Calculated properties

amorphous SiO2 with 4.1 OH/nm², acetic acid adsorbed, 1.45 nm² supercell / ωB97M-V//r2SCAN+rVV10 (remark: not checked against measurements; one patch of a glass that a learned potential made; the slab has a lower form) / molecular adsorption energy (negative if bound): -1.06 eV
W(110) (clean surface), dichlorobis(cyclopentadienyl)hafnium adsorbed on a full inhibitor layer of (dimethylamino)trimethylsilane (bound by SiMe3(NMe2) → SiC5H14N* + ½ H2; 2.0 per nm²), less one molecule per cell,, 1.48 nm² supercell / rev-vdW-DF2//r2SCAN+rVV10 (remark: not checked against measurements) / molecular adsorption energy (negative if bound): -1.59 eV
clean (100)-oriented TiN surface, chlorotrimethylsilane adsorbed, 1.16 nm² supercell / r2SCAN+rVV10 (remark: not checked against measurements; its electronic state is in doubt) / molecular adsorption energy (negative if bound): -0.71 eV
amorphous Si3N4 with 4.3 NH2 and 4.3 NH per nm², MoCl5 adsorbed on a full inhibitor layer of benzenethiol (bound by PhSH + NH2* → C6H5S* + NH3; 3.4 per nm²), less one molecule per cell,, 1.16 nm² cell / rev-vdW-DF2//r2SCAN+rVV10 (remark: not checked against measurements; one patch of a glass that a learned potential made; the slab has a lower form) / molecular adsorption energy (negative if bound): -1.12 eV
amorphous HfO2 with 6.7 OH/nm², tetrakis(tert-butoxo)hafnium adsorbed on a full inhibitor layer of acetylacetone (enol) (bound by Hacac + OH* → C5H7O2* + H2O; 3.3 per nm²), less one molecule per cell,, 1.19 nm² supercell / ωB97M-V//r2SCAN+rVV10 (remark: not checked against measurements; crowded by its periodic images; one patch of a glass that a learned potential made) / molecular adsorption energy (negative if bound): -1.06 eV
Cu(111) (clean surface), trichloro(cyclopentadienyl)hafnium adsorbed on a full inhibitor layer of butanethiol (bound by BuSH → C4H9S* + ½ H2; 6.1 per nm²), 1.48 nm² supercell / rev-vdW-DF2//r2SCAN+rVV10 (remark: not checked against measurements) / molecular adsorption energy (negative if bound): -0.35 eV
Ru(0001) (clean surface), AlCl3 adsorbed on a full inhibitor layer of (dimethylamino)trimethylsilane (bound by SiMe3(NMe2) → SiC5H14N* + ½ H2; 1.9 per nm²), 1.57 nm² supercell / r2SCAN+rVV10 (remark: not checked against measurements; the inhibitors move aside, over an unknown barrier) / molecular adsorption energy (negative if bound): -1.46 eV
Mo(110) (clean surface), butanoic acid adsorbed, 1.12 nm² supercell / RPBE//r2SCAN+rVV10 (remark: not checked against measurements) / molecular adsorption energy (negative if bound): -0.40 eV
amorphous Al2O3 with 7.2 OH/nm², MoCl5 adsorbed on a full inhibitor layer of aniline (bound by aniline + OH* → C6H6N* + H2O; 4.5 per nm²), 1.11 nm² supercell / optB88-vdW//r2SCAN+rVV10 (remark: not checked against measurements; one patch of a glass that a learned potential made; the slab has a lower form) / molecular adsorption energy (negative if bound): -0.75 eV
Cu2O(100) with 5.6 bridging OH/nm² (model of native copper oxide), H2O adsorbed on a full inhibitor layer of 3-hexyne (bound by hexyne + H* → C6H11*; 2.8 per nm²), 1.43 nm² supercell / optB88-vdW//r2SCAN+rVV10 (remark: r2SCAN+rVV10 missed its lab check on layers' densities and losses) / molecular adsorption energy (negative if bound): -0.53 eV